First-principles data

Calculations on an O atom (neighbours Ga at 1.89 Å (which has 4 O), Ga at 1.97 Å (4 O), In at 2.23 Å (6 O), In at 2.43 Å (5 O); 3.97 Å from the defect) at an O vacancy (charge +2; the missing O was bonded to 2 In and 2 Ga; nearest metals Ga at 2.0 Å, Ga at 2.1 Å, In at 2.6 Å, In at 2.7 Å and In at 3.6 Å) in amorphous InGaO_x (In/Ga = 3/1) with r²SCAN ΔSCF (remark: not checked against measurements; a learned potential made the glass; without the cell's charged background, about 0.2 eV higher per unit of positive charge) yield a XPS chemical shift ΔE<sub>b</sub> of the O 1s level relative to its mean in the defect-free film of 1.05 eV. With HSE06 on r²SCAN+rVV10 geometries, we obtain for polar orthorhombic (Pca21) HfO<sub>2</sub> with Mg on 6.25% of the cation sites and Ta on 12.5% of the cation sites (cell relaxed to zero stress, single Hf<sub>26</sub>Ta<sub>4</sub>Mg<sub>2</sub>O<sub>64</sub> SQS, all units switched together through Pbcm, oxygen penetrating the cation planes) (remark: not checked against measurements) a polarization switching barrier of 196.8 meV per formula unit. Calculations on a Cl atom (in AlCl; bonded to Al) of reacted AlCl3 (split into AlCl (on N) and 2 × Cl (on Si)) on bare β-Si<sub>3</sub>N<sub>4</sub> (10-10) surface (areal coverage of 0.76 per square nanometer) with PBEsol ΔSCF on r²SCAN+rVV10 geometries (remark: its lab check passed, but had no case like this; other products may be lower) yield a Cl 2p3/2 BE (vs. E<sub>vac</sub> of the adsorbate-free surface, one-point calibration to experiment) of 205.11 eV. Calculations on an O atom (bonded to 4 In; 2.60 Å from the defect) at interstitial H (charge +1; as a hydroxyl; nearest metals Zn at 2.3 Å, In at 2.6 Å, In at 2.7 Å, In at 2.7 Å and In at 2.8 Å) in amorphous InZnO_x (In/Zn = 2/1) with LAK on r²SCAN geometries (remark: such values missed their lab check; a learned potential made the glass; the structure isn't a minimum in HSE06) yield a ¹⁷O QCC (C_Q) of 2.89 MHz.